DFT results

CuInP2S6-type monolayer of CuInP2Se6, relaxed from a polar start, dipole pointing up / r2SCAN+rVV10 (remark: this method missed its lab check; another form is lower than the polar one) / height of the mobile cation above the layer's middle 1.304 Å
single CuInP$_2$S$_6$-type layer of CuInP$_2$S$_6$, initially polar structure relaxed under +2% biaxial strain, P pointing up / r2SCAN (remark: the same calculation in r2SCAN+rVV10 missed its lab check) / height of the mobile cation above the layer's middle 1.380 Å